Crystal & Symmetry & Case & Functional & Remark & Formation energy [eV] \\
\hline
CuCoCr4S8 & F-43m & neutral S vacancy (next to 3 Cr and 1 Cu), 28-atom cell, from the pure elements & PBEsol & doubtful & 2.72 \\
KSrRhH6 & F-43m & V_Rh^× defect, vs. pure elements, 36 atoms/cell & PBEsol & - & 4.41 \\
gamma-brass Ag9In4 & - & Ag_i^× defect, Ag-rich environment, 52 atoms per supercell & r2SCAN+D4 & doubtful & 1.40 \\
CaCu2AlS4 & I-42m & V_Al^× defect, vs. pure elements, 32 atoms/cell & HSE06 & doubtful: it includes the strain energy of another functional's geometry & 6.16 \\
Ca3La3Pd4 & C2 & La_Pd^× defect (site 3 of 3), vs. pure elements, 30 atoms/cell & HSE06 & doubtful: it includes the strain energy of another functional's geometry & 3.35 \\
ordered GaAs0.4Sb0.6 & Cm & V_As^× defect (site 1 of 2), vs. pure elements, 30 atoms/cell & PBEsol & doubtful: a label or description may not fit the structure that was computed & 2.72 \\
BaLa2O4 & Cmcm & V_La^× defect, vs. pure elements, 28 atoms/cell & HSE06 & doubtful: it includes the strain energy of another functional's geometry & 12.72 \\
HgZn5Se3Te3 & P3m1 & V_Se^× defect (site 3 of 3), vs. pure elements, 36 atoms/cell & MACE-MPA-0 (machine-learned potential) & - & 1.84 \\